Simulation summary

Mg2PtGa (F-43m) | WC | N(E) within ~0.2 eV of EF 0.269 states/eV per atom | Fermi-surface average of vF 10.02 10⁵ m/s
orthorhombic GePd2Pt4Si2 (Immm, No. 71), +3% uniaxial strain along [010] | MS2 | N(E) within ~0.2 eV of EF 0.319 states/eV per atom
monoclinic HfPtSe2Te2 (P2/m, No. 10), at 1.5 GPa | PBEsol (remark: doubtful) | N(E) within ~0.2 eV of EF 0.319 states/eV per atom
A15 AuTa3, +1.5% biaxial strain in the (001) plane, other dimensions held | LDA | N(E) within ~0.2 eV of EF 1.388 states/eV per atom | strain energy per atom 13.55 meV per atom | average in-plane stress (tensile positive) 8.110 GPa
HfTi4N5 (R-3m), -2% biaxial strain in the (0001) plane | PBE | N(E) within ~0.2 eV of EF 0.409 states/eV per atom
tetragonal PbSTeZn (P4/mmm, No. 123), at 1 GPa | WC | N(E) within ~0.2 eV of EF 0.360 states/eV per atom | Fermi-surface average of vF 5.460 10⁵ m/s
tetragonal LaO6Ti2Y (P4/mmm, No. 123), at 6 GPa | LDA | N(E) within ~0.2 eV of EF 0.350 states/eV per atom
TiW2NbSi4 (Pmm2) | rSCAN | N(E) within ~0.2 eV of EF 0.457 states/eV per atom
cubic ordered Mo0.875W0.125 (Im-3m, No. 229) | PBE (remark: doubtful) | N(E) within ~0.2 eV of EF 0.555 states/eV per atom
hexagonal CNa6O (P-6m2, No. 187) | PBE | N(E) within ~0.2 eV of EF 0.333 states/eV per atom
tetragonal CoNiSi4 (P4/mmm, No. 123), +2% uniaxial strain along [001] | PBE | N(E) within ~0.2 eV of EF 0.208 states/eV per atom | strain energy per atom 1.520 meV per atom | σ (uniaxial, tension positive) 2.341 GPa
tetragonal NbO6Sr2Ti (P4/mmm, No. 123), -3% biaxial strain in the (001) plane | revTPSS | N(E) within ~0.2 eV of EF 0.198 states/eV per atom
orthorhombic CPb2 (Imma, No. 74) | PBEsol | N(E) within ~0.2 eV of EF 0.424 states/eV per atom
orthorhombic GePb7Sn2 (Imm2, No. 44) | LDA | N(E) within ~0.2 eV of EF 0.180 states/eV per atom
rocksalt europium monosulfide, +0.8% uniaxial strain along [111] | TPSS (remark: doubtful) | N(E) within ~0.2 eV of EF 0.822 states/eV per atom | degree of spin polarisation around EF 83.56 %
Sn3Sb2 (Pn-3m), +2% biaxial strain in the (001) plane, other dimensions held | WC (remark: doubtful: the k-mesh, or the interpolation on it, may be too coarse) | N(E) within ~0.2 eV of EF 0.292 states/eV per atom
hexagonal Li2OSe (P6_3mc, No. 186) | PBE | N(E) within ~0.2 eV of EF 0.180 states/eV per atom
TaMoS2Te2 (P-6m2), +1.6% uniaxial strain along [0001], other dimensions held | vdW-DF-cx | N(E) within ~0.2 eV of EF 0.761 states/eV per atom | strain energy per atom 0.909 meV per atom | σ (uniaxial, tension positive) 0.881 GPa
tetragonal Cu2Mg (I4/mmm, No. 139), +1.5% uniaxial strain along [100] | r2SCAN+rVV10 | N(E) within ~0.2 eV of EF 0.308 states/eV per atom | Fermi-surface average of vF 10.86 10⁵ m/s
RhNiAl2 (P4/mmm) | LAK | N(E) within ~0.2 eV of EF 0.409 states/eV per atom | Fermi-surface average of vF 4.763 10⁵ m/s
BaTaO3 (Pm-3m), on the lattice of BaCeO3 | LDA+SOC | N(E) within ~0.2 eV of EF 0.335 states/eV per atom
trigonal AlN2Nb (P-3m1, No. 164), -1.2% biaxial strain in the (0001) plane | PBEsol | N(E) within ~0.2 eV of EF 0.245 states/eV per atom
tetragonal CNTi2 (P4/mmm, No. 123) | PBE | N(E) within ~0.2 eV of EF 0.321 states/eV per atom | Fermi-surface average of vF 5.910 10⁵ m/s
L10 FeNi | LDA | N(E) within ~0.2 eV of EF 0.800 states/eV per atom | Fermi-surface average of vF 3.706 10⁵ m/s | degree of spin polarisation around EF -2.80 % | largest atomic spin magnetic moment 2.279 μB [measured: Fe0.5Ni0.5 (alloy, Fm-3m): ordered moment 2.54 μB (single crystal, for Fe, 300 K, disordered, neutron scattering)]